First-principles data

| Compound | Case | Method | Remark | A_iso(¹⁷⁷Hf) [MHz] | b(¹⁷⁷Hf) in A∥ = a + 2b [MHz] |
|---|---|---|---|---|---|
| m-HfO2 | indium on the hafnium site (In_{Hf}), charge 0, spin 1/2, about C1 symmetry, nucleus: Hf with 7 O at 2.05 to 2.25 Å, 2.11 Å from the atom with the most spin | r²SCAN on HSE06 geometries | a lower, rearranged state exists; the isotropic part lacks core polarization | -15.7 | -0.56 |